When MgCrB4 (space group P6/mmm) is calculated with r²SCAN, the number of 3d electrons per chromium atom in filled states is 4.9, the normalized first moment of the occupied Cr 3d projected density of states about EF is -3.01 eV, the number of 2p electrons per boron atom in filled states is 2.7 and the normalized first moment of the occupied B 2p projected density of states about EF is -5.05 eV. When FrBrCl₂ (space group R-3m) is calculated with r²SCAN+rVV10, the number of 4p electrons per bromine atom in filled states is 4.9, the normalized first moment of the occupied Br 4p projected density of states about the VBM is -2.01 eV, the number of 3p electrons per chlorine atom in filled states is 5.4 and the normalized first moment of the occupied Cl 3p projected density of states about the VBM is -1.55 eV. We ran r²SCAN+rVV10 on ReClF₃ (space group P-1) and found that its number of 5d electrons per rhenium atom in filled states is 4.5, its normalized first moment of the occupied Re 5d projected density of states about the VBM is -3.80 eV, its number of 3p electrons per chlorine atom in filled states is 5.1, its normalized first moment of the occupied Cl 3p projected density of states about the VBM is -2.44 eV, its number of 2p electrons per fluorine atom in filled states is 5.5 and its normalized first moment of the occupied F 2p projected density of states about the VBM is -4.29 eV. We ran r²SCAN on AcMgZn₂In (space group I-4m2) and found that its number of 6d electrons per actinium atom in filled states is 2.8, its normalized first moment of the occupied Ac 6d projected density of states about EF is -1.89 eV, its number of 5f electrons per actinium atom in filled states is 0.4, its normalized first moment of the occupied Ac 5f projected density of states about EF is -2.23 eV, its number of 3d electrons per zinc atom in filled states is 9.9 and its normalized first moment of the occupied Zn 3d projected density of states about EF is -7.26 eV. We ran r²SCAN on ordered TiTe₀.₅Se₀.₅ (space group P2₁/c) and found that its number of 4p electrons per selenium atom in filled states is 4.6 and its normalized first moment of the occupied Se 4p projected density of states about EF is -4.79 eV. When Cu₂Au₂Ge (space group C2/m) is calculated with r²SCAN, the number of 3d electrons per copper atom in filled states is 9.8, the normalized first moment of the occupied Cu 3d projected density of states about EF is -2.86 eV, the number of 5d electrons per gold atom in filled states is 9.7, the normalized first moment of the occupied Au 5d projected density of states about EF is -5.12 eV, the number of 4s electrons per germanium atom in filled states is 1.7 and the normalized first moment of the occupied Ge 4s projected density of states about EF is -8.72 eV. When CuNb₂Te₄ (space group P3m1) is calculated with r²SCAN+rVV10, the number of 5p electrons per tellurium atom in filled states is 4.3 and the normalized first moment of the occupied Te 5p projected density of states about EF is -3.14 eV. When Ca₆Ga₅Al (space group Cmmm) is calculated with r²SCAN, the number of 4s electrons per gallium atom in filled states is 1.6, the normalized first moment of the occupied Ga 4s projected density of states about EF is -5.86 eV, the number of 4p electrons per gallium atom in filled states is 2.7, the normalized first moment of the occupied Ga 4p projected density of states about EF is -1.48 eV, the number of 3p electrons per aluminum atom in filled states is 2.6 and the normalized first moment of the occupied Al 3p projected density of states about EF is -1.54 eV. When La₃Co (space group Pnma) is calculated with r²SCAN, the number of 5d electrons per lanthanum atom in filled states is 2.3, the normalized first moment of the occupied La 5d projected density of states about EF is -1.37 eV, the number of 4f electrons per lanthanum atom in filled states is 0.2, the normalized first moment of the occupied La 4f projected density of states about EF is -1.27 eV, the number of 3d electrons per cobalt atom in filled states is 7.9 and the normalized first moment of the occupied Co 3d projected density of states about EF is -1.71 eV. We ran r²SCAN on CsTaCl2F4 (space group P42/mcm) and found that its number of 2p electrons per fluorine atom in filled states is 5.5 and its normalized first moment of the occupied F 2p projected density of states about the VBM is -2.81 eV. We ran r²SCAN on Pt2AuGa (space group P4/mmm) and found that its number of 5d electrons per platinum atom in filled states is 9.1, its normalized first moment of the occupied Pt 5d projected density of states about EF is -3.46 eV, its number of 5d electrons per gold atom in filled states is 9.7, its normalized first moment of the occupied Au 5d projected density of states about EF is -4.14 eV, its number of 4s electrons per gallium atom in filled states is 1.0 and its normalized first moment of the occupied Ga 4s projected density of states about EF is -8.34 eV. When VCu5Au6 (space group Immm) is calculated with r²SCAN, the number of 3d electrons per vanadium atom in filled states is 3.9, the normalized first moment of the occupied V 3d projected density of states about EF is -1.54 eV, the number of 3d electrons per copper atom in filled states is 9.8, the normalized first moment of the occupied Cu 3d projected density of states about EF is -2.54 eV, the number of 5d electrons per gold atom in filled states is 9.7 and the normalized first moment of the occupied Au 5d projected density of states about EF is -4.90 eV. When Fe₂NiGaN (space group P4/mmm) is calculated with r²SCAN, the number of 3d electrons per iron atom in filled states is 6.7, the normalized first moment of the occupied Fe 3d projected density of states about EF is -3.02 eV, the number of 3d electrons per nickel atom in filled states is 8.8, the normalized first moment of the occupied Ni 3d projected density of states about EF is -2.35 eV, the number of 4s electrons per gallium atom in filled states is 1.3 and the normalized first moment of the occupied Ga 4s projected density of states about EF is -7.90 eV. We ran r²SCAN on Er2Au2Sn (space group P42/mnm) and found that its number of 5d electrons per erbium atom in filled states is 2.2, its normalized first moment of the occupied Er 5d projected density of states about EF is -2.97 eV, its number of 5d electrons per gold atom in filled states is 9.5, its normalized first moment of the occupied Au 5d projected density of states about EF is -5.42 eV, its number of 5s electrons per tin atom in filled states is 1.5 and its normalized first moment of the occupied Sn 5s projected density of states about EF is -7.57 eV. When Y₃RuO₆ (space group R-3) is calculated with r²SCAN, the number of 4d electrons per yttrium atom in filled states is 1.2, the normalized first moment of the occupied Y 4d projected density of states about the VBM is -4.37 eV, the number of 4d electrons per ruthenium atom in filled states is 6.2, the normalized first moment of the occupied Ru 4d projected density of states about the VBM is -2.86 eV, the number of 2p electrons per oxygen atom in filled states is 4.9 and the normalized first moment of the occupied O 2p projected density of states about the VBM is -3.98 eV. When MgNiCuGa (space group F-43m) is calculated with r²SCAN, the number of 4p electrons per gallium atom in filled states is 3.1 and the normalized first moment of the occupied Ga 4p projected density of states about EF is -3.57 eV. We ran r²SCAN on Sc₃Zr₄TaN₈ (space group R-3m) and found that its number of 3d electrons per scandium atom in filled states is 1.5, its normalized first moment of the occupied Sc 3d projected density of states about EF is -4.26 eV, its number of 4d electrons per zirconium atom in filled states is 2.4, its normalized first moment of the occupied Zr 4d projected density of states about EF is -4.37 eV, its number of 5d electrons per tantalum atom in filled states is 3.1 and its normalized first moment of the occupied Ta 5d projected density of states about EF is -4.56 eV. We ran r²SCAN on Ba₂Pd₄ZnGe₃ (space group P-4m2) and found that its number of 4s electrons per germanium atom in filled states is 1.6, its normalized first moment of the occupied Ge 4s projected density of states about EF is -8.52 eV, its number of 4p electrons per germanium atom in filled states is 3.1 and its normalized first moment of the occupied Ge 4p projected density of states about EF is -2.75 eV. When BaCu2GaAl2 (space group Cmcm) is calculated with r²SCAN, the number of 5p electrons per barium atom in filled states is 5.9, the normalized first moment of the occupied Ba 5p projected density of states about EF is -13.88 eV, the number of 3d electrons per copper atom in filled states is 9.7, the normalized first moment of the occupied Cu 3d projected density of states about EF is -3.66 eV, the number of 4s electrons per gallium atom in filled states is 1.2 and the normalized first moment of the occupied Ga 4s projected density of states about EF is -6.89 eV. We ran r²SCAN+U on YCrIrO₆ (space group P-31c) and found that its number of 2p electrons per oxygen atom in filled states is 4.9 and its normalized first moment of the occupied O 2p projected density of states about the VBM is -3.55 eV. We ran r²SCAN+U on CsCeTa₂O₇ (space group P4/mmm) and found that its number of 5d electrons per tantalum atom in filled states is 2.4, its normalized first moment of the occupied Ta 5d projected density of states about the VBM is -5.20 eV, its number of 2p electrons per oxygen atom in filled states is 4.9 and its normalized first moment of the occupied O 2p projected density of states about the VBM is -3.82 eV. When CaRh₂P₂ (space group P-3m1) is calculated with r²SCAN, the number of 4d electrons per rhodium atom in filled states is 8.4, the normalized first moment of the occupied Rh 4d projected density of states about EF is -3.37 eV, the number of 3p electrons per phosphorus atom in filled states is 3.7 and the normalized first moment of the occupied P 3p projected density of states about EF is -4.42 eV. We ran r²SCAN+U on TlCaCrF6 (space group Imma) and found that its number of 6s electrons per thallium atom in filled states is 1.9, its normalized first moment of the occupied Tl 6s projected density of states about the VBM is -2.45 eV, its number of 6p electrons per thallium atom in filled states is 0.4, its normalized first moment of the occupied Tl 6p projected density of states about the VBM is -3.59 eV, its number of 3d electrons per chromium atom in filled states is 3.9 and its normalized first moment of the occupied Cr 3d projected density of states about the VBM is -2.36 eV. We ran r²SCAN on GaTiTaO₆ (space group P4₂nm) and found that its number of 4s electrons per gallium atom in filled states is 0.5, its normalized first moment of the occupied Ga 4s projected density of states about the VBM is -6.35 eV, its number of 4p electrons per gallium atom in filled states is 0.7, its normalized first moment of the occupied Ga 4p projected density of states about the VBM is -4.39 eV, its number of 3d electrons per titanium atom in filled states is 1.9 and its normalized first moment of the occupied Ti 3d projected density of states about the VBM is -3.60 eV. We ran r²SCAN+rVV10 on K₃La₃CeSe₈ (space group R-3m) and found that its number of 4f electrons per cerium atom in filled states is 1.0, its normalized first moment of the occupied Ce 4f projected density of states about the VBM is -0.33 eV, its number of 4p electrons per selenium atom in filled states is 4.8 and its normalized first moment of the occupied Se 4p projected density of states about the VBM is -1.00 eV. When La4InBiN (space group Cmcm) is calculated with r²SCAN+rVV10, the number of 2p electrons per nitrogen atom in filled states is 3.8 and the normalized first moment of the occupied N 2p projected density of states about EF is -3.34 eV. When TlTmTe₂ (space group R-3m) is calculated with r²SCAN+rVV10, the number of 6s electrons per thallium atom in filled states is 1.9, the normalized first moment of the occupied Tl 6s projected density of states about the VBM is -5.57 eV, the number of 6p electrons per thallium atom in filled states is 1.0, the number of 5d electrons per thulium atom in filled states is 1.9, the number of 5s electrons per tellurium atom in filled states is 1.7 and the normalized first moment of the occupied Te 5s projected density of states about the VBM is -11.42 eV. We ran r²SCAN+rVV10 on Sc₄Bi₂AsTe (space group P2/m) and found that its number of 5p electrons per tellurium atom in filled states is 4.6 and its normalized first moment of the occupied Te 5p projected density of states about EF is -4.49 eV. When double perovskite La₂NiRuO₆ is calculated with r²SCAN+U, the number of 4d electrons per ruthenium atom in filled states is 5.9, the normalized first moment of the occupied Ru 4d projected density of states about the VBM is -4.00 eV, the number of 2p electrons per oxygen atom in filled states is 4.9 and the normalized first moment of the occupied O 2p projected density of states about the VBM is -4.07 eV. When Ba₂Ga₄AlGe₃ (space group P-4m2) is calculated with r²SCAN, the number of 3p electrons per aluminum atom in filled states is 2.1, the normalized first moment of the occupied Al 3p projected density of states about EF is -3.53 eV, the number of 4s electrons per germanium atom in filled states is 1.4, the normalized first moment of the occupied Ge 4s projected density of states about EF is -8.71 eV, the number of 4p electrons per germanium atom in filled states is 2.9 and the normalized first moment of the occupied Ge 4p projected density of states about EF is -3.49 eV. We ran r²SCAN+U on BaZnWF₇ (space group P2₁/c) and found that its number of 2p electrons per fluorine atom in filled states is 5.7 and its normalized first moment of the occupied F 2p projected density of states about the VBM is -4.97 eV. We ran r²SCAN+U on Ni5CrO4(BO3)2 (space group Pmc21) and found that its number of 3d electrons per nickel atom in filled states is 8.2, its normalized first moment of the occupied Ni 3d projected density of states about EF is -3.22 eV, its number of 3d electrons per chromium atom in filled states is 4.1, its normalized first moment of the occupied Cr 3d projected density of states about EF is -2.33 eV, its number of 2p electrons per boron atom in filled states is 1.0 and its normalized first moment of the occupied B 2p projected density of states about EF is -5.96 eV.